Calculations on La3Rh2Pd2Ge4 in Immm with DFT-r2SCAN yield an interband ε2 (3 eV) of 11 and an interband ε2 (5 eV) of 7.7.

With r²SCAN+rVV10, we obtain for NbTe2 in Fmm2, orthorhombic a resistivity times mean free path along worst axis of 161 ×10⁻¹⁶ Ω m² and a spin polarisation of current of -25 %.

Calculations on FeBiTl2O6 in C2/c, monoclinic with r²SCAN+U shifted to the HSE06 gap yield a calculated onset above band gap of 0.03 eV, an onset of direct absorption at 10 per μm of 2.46 eV, a direct absorption at 589 nm of 0.00 per μm and an efficiency of an ideal solar cell 0.5 μm thick by direct absorption of 14.4 %.

Calculations on Ga5Ir6Sc in Cmmm, orthorhombic with DFT-r2SCAN yield a calculated band gap with spin-orbit coupling of 0.00 eV.

Calculations on TaTiCoO6 in P4_2nm, tetragonal with r²SCAN+U yield a mean electron effective mass of 1.10 electron masses.

Calculations on Al3Ag3Sr in P2_1/m, monoclinic with DFT-r2SCAN yield a plasma frequency of 3.73 eV, a rms Fermi velocity of 6.35 ×10⁵ m/s, a resistivity times mean free path of 23.8 ×10⁻¹⁶ Ω m², a lowest plasma frequency of 3.14 eV, a highest plasma frequency of 4.21 eV and a resistivity times mean free path along best axis of 19.8 ×10⁻¹⁶ Ω m².

With DFT-r2SCAN, we obtain for AlZnHf in Imma, orthorhombic a volume of 17 Å³ per atom.

With DFT-r2SCAN, we obtain for SnZn2Rh5 in I4/mmm, tetragonal a permittivity at 633 nm (ε1) of -8.7 and a permittivity at 633 nm (ε2) of 28.

With DFT-HSE06, we obtain for Ta2Te in P4/nmm, tetragonal a calculated band gap of 0.0 eV.

With r²SCAN+SOC, we obtain for CaTi4As6O24 in R-3, rhombohedral a valence spin splitting of 0.00 meV, a valence spin splitting coefficient α of 0.00 eV Å, a conduction spin splitting of 0.00 meV and a conduction spin splitting coefficient α of 0.00 eV Å.

Calculations on Ga3PdLa4 in Pmm2, orthorhombic with DFT-r2SCAN yield a hydrostatic bulk modulus of 53.4 GPa.

With DFT-r2SCAN, we obtain for ZnCo4Hf in F-43m, cubic a log moment slope with log volume of 1.17 and a hydrostatic bulk modulus of 173 GPa.